Computed values

With r2SCAN meta-GGA, we obtain for TbCrO4 (space group I41/a) a strongest hopping in the frontier d bands of 0.075 eV, a spread of the frontier d orbitals' levels of 0.20 eV, a width W of the frontier d bands of 0.87 eV and a dimensions in which the strong hoppings join the ions of 3.